MS2 gives tetragonal strontium magnesium hydride (SrMg2H6) in P4/mmm, #123 (4 GPa) a calculated VBM–CBM gap of 3.31 eV. SCAN gives cubic rubidium magnesium cadmium fluoride (Rb2MgCdF6) in Fm-3m, #225 a calculated VBM–CBM gap of 5.89 eV. HSE predicts that monoclinic potassium tin hafnium selenide (K2SnHfSe4) in P2/m, #10 (under +2.25% shear between [100] and [010]) has a calculated VBM–CBM gap of 0.61 eV. SOGGA predicts that VRuPtAu in Pmmm (-3% biaxial strain in the (100) plane) has a calculated VBM–CBM gap of 0.00 eV. HSE predicts that tetragonal intermetallic Sc3MgGa2 in P4/mmm, #123 has a calculated VBM–CBM gap of 0.00 eV. DD-r²SCANH predicts that monoclinic scandium indium nitride (Sc2InN3) in C2/c, #15 has a calculated VBM–CBM gap of 2.57 eV. HSE predicts that monoclinic Pb2SnSeS2 in C2/c, #15 has a calculated VBM–CBM gap of 0.40 eV. PBE0 gives monoclinic SnPtS2Se2 in C2/m, #12 (+0.8% strain applied along the [001] axis) a calculated VBM–CBM gap of 1.66 eV. LAK predicts that tetragonal lanthanum copper zinc nitride (La2CuZnN) in P4/mmm, #123 has a calculated VBM–CBM gap of 0.00 eV. BEEF-vdW predicts that tetragonal intermetallic TaIrAuNi in I-4m2, #119 has a calculated VBM–CBM gap of 0.00 eV. HSE gives cubic lithium magnesium arsenide (LiMgAs) in F-43m, #216 a calculated VBM–CBM gap of 1.96 eV. HSEsol gives RaMgPH in P3m1 (-1% biaxial strain in the (0001) plane) a calculated VBM–CBM gap of 2.63 eV.